DFT results

Formula	Symmetry	Theory	Mean distance from Zn to its 2 nearest neighbours [Å]	Mean distance from Cd to its 2 nearest neighbours [Å]
La4Co2ZnCd2	Pm	r2SCAN meta-GGA	2.974	3.075